threefold vacancy beside Si in polar HfO2 at Δμ(O) = −4 eV
functional: VASP (HSE06 single points, Freysoldt)
trap depth of the first electron: 1.76 eV
optical ionization energy of the first trapped electron: 3.39 eV
effective correlation energy U_eff: -0.595 eV
E_binding: 1.23 eV